Computed values

[rev-vdW-DF2//r2SCAN+rVV10] H2O adsorbed on 4H-SiC(000-1), with one H on each top C atom, coverage 1.02 per nm², intact (remark: not checked against measurements): binding energy to the surface (negative if bound) = -0.13 eV
[rev-vdW-DF2//r2SCAN+rVV10] thiophene adsorbed on Si(100)-(2×1), with one OH and one H on each dimer, and every OH on the same side of the row, undissociated, 0.85 molecules/nm² (remark: not checked against measurements): binding energy to the surface (negative if bound) = -0.42 eV
[RPBE-D3//r2SCAN+rVV10] EtSH adsorbed on α-cristobalite SiO2(101) with 4.9 F per nm², undissociated, 0.61 molecules/nm² (remark: not checked against measurements): binding energy to the surface (negative if bound) = -0.33 eV
[RPBE//rev-vdW-DF2] SiCl3N(CH3)2/C54-TiSi2(131) (Si/Ti-terminated, axis convention a < b < c) (remark: the same calculation in rev-vdW-DF2 missed its lab check): ΔE_ads (negative for stable adsorption) = 0.19 eV, formation energy, gas references CH4, NH3, SiH4, HCl and H2 = 0.00 eV
[RPBE-D3//r2SCAN+rVV10] AlEt3 adsorbed on Ge(100)-(2×1), with one Cl on each dimer atom, undissociated, 0.78 molecules/nm² (remark: not checked against measurements; counts from the monomer, though the vapour can be largely dimers; at best metastable, as a reacted form is lower in r2SCAN+rVV10): binding energy to the surface (negative if bound) = -0.47 eV
[rev-vdW-DF2//r2SCAN+rVV10] GaCl3/α-Al2O3(0001) (clean surface), undissociated, 0.73 molecules/nm² (remark: not checked against measurements; counts from the monomer, though the vapour can be largely dimers): binding energy to the surface (negative if bound) = -4.22 eV
[rev-vdW-DF2] SiH3Cl on O-precovered Ru(0001) (quarter monolayer, hcp hollows, 2×2 periodicity), undissociated, 0.99 molecules/nm² (remark: not checked against measurements; at best metastable, as a reacted form is lower in r2SCAN+rVV10): binding energy to the surface (negative if bound) = -0.68 eV
[RPBE-D3//r2SCAN+rVV10] AlMe2Cl adsorbed on AlN(10-10), with one OH on each top Al and one H on each top N, coverage 1.08 per nm², intact (remark: not checked against measurements; counts from the monomer, though the vapour can be largely dimers; the surface is metastable, as it has a lower form): binding energy to the surface (negative if bound) = -1.48 eV
[vdW-DF2] adsorbed CH3F on bare W(110), undissociated, 0.88 molecules/nm² (remark: the same calculation in r2SCAN+rVV10 missed its lab check): binding energy to the surface (negative if bound) = -0.29 eV
[optB88-vdW//rev-vdW-DF2] atomic I adsorbed on Si-terminated TaSi2(10-12) (remark: the same calculation in rev-vdW-DF2 missed its lab check; the surface itself rearranges): ΔE_ads (negative for stable adsorption) = -2.75 eV, formation energy (reference species: HI(g), H2(g)) = -1.67 eV
[optB88-vdW//rev-vdW-DF2] C2H2 adsorbed at the Si-terminated (011) face of MnP-structured RhSi, with axes b < a < c (remark: the same calculation in rev-vdW-DF2 missed its lab check): ΔE_ads (negative for stable adsorption) = -2.14 eV, formation energy (reference species: CH4(g), H2(g)) = 2.29 eV
[r2SCAN+rVV10] HfCp(NMe2)3 adsorbed on a free monolayer of MoS2, coverage 0.72 per nm², intact (remark: not checked against measurements): binding energy to the surface (negative if bound) = -0.75 eV
[ωB97M-V//r2SCAN+rVV10] hexafluorobutadiene adsorbed on β-Si3N4(0001) with 6.0 NH2 and 6.0 NH per nm², coverage 0.67 per nm², intact (remark: not checked against measurements): binding energy to the surface (negative if bound) = -0.43 eV
[RPBE-D3//r2SCAN+rVV10] Ti(OiPr)4 adsorbed on hydroxylated bixbyite Y2O3(111), with 3.1 bridging OH per nm², undissociated, 0.52 molecules/nm² (remark: not checked against measurements): binding energy to the surface (negative if bound) = -2.50 eV
[RPBE-D3//r2SCAN+rVV10] Zr(NMe2)4 adsorbed on amorphous HfO2 with 6.7 OH per nm², undissociated, 0.84 molecules/nm² (remark: not checked against measurements; one small patch, and a learned potential made the glass; at best metastable, as a reacted form is lower in r2SCAN+rVV10; a bond of the surface opens): binding energy to the surface (negative if bound) = -1.86 eV
[rev-vdW-DF2] additional F adatom on Ir(111) already carrying 11.6 F atoms/nm², simulation cell of 1.03 nm² in the surface plane (remark: this method missed its lab check on clean surfaces): ΔE_ads (negative for stable adsorption) = -3.54 eV, change in E_ads with respect to the pristine surface (positive = less strongly bound) = 0.10 eV
[rev-vdW-DF2//r2SCAN+rVV10] SOCl2 adsorbed on the clean m-ZrO2(-111) surface, undissociated, 0.75 molecules/nm² (remark: not checked against measurements; at best metastable, as a reacted form is lower in r2SCAN+rVV10): binding energy to the surface (negative if bound) = -1.01 eV
[HSE06-D3//r2SCAN+rVV10] AlMeCl2 adsorbed on bare anatase TiO2(101), undissociated, 0.86 molecules/nm² (remark: not checked against measurements; counts from the monomer, though the vapour can be largely dimers): binding energy to the surface (negative if bound) = -2.70 eV
[HSE06-D3//r2SCAN+rVV10] hexafluoroacetylacetone (enol) adsorbed on hydroxylated wurtzite ZnO(10-10), with 3.0 terminal OH, 3.0 bridging OH and 3.0 H2O per nm², undissociated, 0.75 molecules/nm² (remark: not checked against measurements; at best metastable, as a reacted form is lower in r2SCAN+rVV10): binding energy to the surface (negative if bound) = -0.54 eV
[RPA@PBEsol//r2SCAN+rVV10] OH adsorbed on bare cubic TaN(100), distorted, coverage 0.65 per nm², intact (remark: not checked against measurements; the thin slab distorts; the surface is metastable, as it has a lower form): binding energy to the surface (negative if bound) = -4.18 eV
[rev-vdW-DF2] NiI2 on the Si-terminated (111) surface of NiSi2 (remark: this method missed its lab check): ΔE_ads (negative for stable adsorption) = -3.58 eV, formation energy (reference species: Ni(s), HI(g), H2(g)) = -2.69 eV
[optB88-vdW//rev-vdW-DF2] NH3 adsorbed on Mo(110) precovered with 2.9 (CH3)3CN per nm², 1.75 nm² cell (remark: the same calculation in rev-vdW-DF2 missed its lab check on clean surfaces): ΔE_ads (negative for stable adsorption) = -0.84 eV
[vdW-DF2] Pt(MeCp)Me3 adsorbed on bare NiSi(010), in the setting Pnma, whose b is the shortest axis, undissociated, 0.89 molecules/nm² (remark: not checked against measurements; partly dissociated, with a bond stretched by over 18%; the thin slab distorts; the surface is metastable, as it has a lower form; at best metastable, as a reacted form is lower in r2SCAN+rVV10): binding energy to the surface (negative if bound) = -0.90 eV
[vdW-DF2] atomic Br/Co(0001), clean surface, coverage of 1.19 nm⁻² (remark: the same calculation in r2SCAN+rVV10 missed its lab check): binding energy to the surface (negative if bound) = -2.87 eV, adsorption energy E_ads, with ½ E(Br2) as the adsorbate reference = -1.82 eV